DFT results

According to HSE06, copper metavanadate (CuV2O6) (P-1, triclinic) (remark: without scattering by spins) has an aa component of the lattice thermal conductivity tensor at 300 K (phonon Boltzmann equation, DFT-HSE06) of 5.55 W m-1 K-1, a κ_lat along the b axis at 300 K from the phonon Boltzmann equation in HSE06 of 4.05 W m-1 K-1, a κ_L,c (300 K, BTE, HSE06) of 3.51 W m-1 K-1, an average isotopically pure lattice thermal conductivity at 300 K (BTE, HSE06) of 4.17 W m-1 K-1 and a lattice thermal conductivity along the most conductive direction at 300 K from the Boltzmann transport equation with HSE06 of 5.83 W m-1 K-1. According to r2SCAN+U, Fe3Ga2(PO4)4 (P-1, triclinic) (remark: the magnetic order is undecided) has a net magnetic moment μ of 0.2 Bohr magnetons per atom. According to r2SCAN, an orthorhombic barium titanate(100) slab has a surface energy per unit area of 1.1 J/m^2. At the r2SCAN level, the (101) surface of LiZn2GaS4 (I-42m) shows a surface energy per unit area of 0.6 J/m^2. At the r2SCAN level, MoGaGe (Fdd2) shows a mass density of 8.76 g/cc, a formation energy with respect to competing phases of 31 meV atom⁻¹, a crystal binding energy relative to isolated atoms of 4.25 eV per atom and a total DOS at the Fermi energy of 0.59 per eV per atom. At the phonons at Γ and the response to a field (r2SCAN) level, AgZnGaS3 (C2221) (temperature: 600, bands: hse06, carriers: holes, doping: 19) shows an ε_static as supplied to AMSET of 9.0 and an effective polar-optical-phonon (POP) energy of 39 meV. At the HSE06 level, SnGeO4 (P21/c, monoclinic) shows a calculated energy gap of 3.1 eV. According to AMSET without the carriers' screening of phonons (r2SCAN's bands fitted to HSE06's, with spin-orbit coupling), MgZn4S5 (P3m1, trigonal) has a relative contribution of polar optical phonons to electron scattering in the pure crystal at 600 K of 95 %, a best-to-worst-axis S²σ ratio at 600 K from AMSET, at the electron concentration that maximizes the best-axis S²σ of 2.9, a maximum n-type power factor along the best axis at 600 K (AMSET) of 3.4 μW/(cm K²), an electron conductivity σ_n at 600 K (10¹⁹ electrons/cm³, AMSET) of 69 S/cm and an AMSET-calculated mobility at 600 K for an electron concentration of 10¹⁹ cm⁻³ of 43 cm2/V·s. According to HSE06, Ag2HgO2 (P43212, tetragonal) has a calculated energy gap of 1.4 eV. At the r2SCAN level, YAuPb (F-43m, cubic) shows a mass density of 10.43 g/cc, a formation energy with respect to competing phases of -97 meV atom⁻¹, a crystal binding energy relative to isolated atoms of 4.28 eV per atom and a total DOS at the Fermi energy of 0.03 per eV per atom. According to r2SCAN+rVV10, an AgTaWO6(011) slab (Ima2, orthorhombic) has a surface energy per unit area of 0.8 J/m^2. At the r2SCAN, with HSE06's ε∞ level, CaGd2O4 (Pnma, orthorhombic) shows a wavenumber of the highest vibrational mode at the Brillouin zone center with TO–LO splitting of 631 cm-1.